Computed values

crystal  method  remark  step-down hop rate per path at 25 °C [s⁻¹]  step-down hop rate per path at 100 °C [s⁻¹]  step-down hop rate per path at 250 °C [s⁻¹]  step-down hop rate per path at 400 °C [s⁻¹]
Fe/Ag(100), single adatom at a close-packed step  transition-state theory on PBEsol with r2SCAN+rVV10's prefactor  the same calculation in r2SCAN+rVV10 missed its lab check on barriers; the adatom is metastable, as it's lower once it enters or rearranges the surface  9.7e-05  0.22  1400  180000
a single Ta adatom at a B step (with a triangular microfacet) of Hf(0001)  transition-state theory on RPBE with PBEsol's prefactor  the same calculation in r2SCAN+rVV10 missed its lab check on barriers; the adatom is metastable, as it's lower once it enters or rearranges the surface; the program warned about an electronic state  4.8e-14  6.3e-09  0.0042  7.2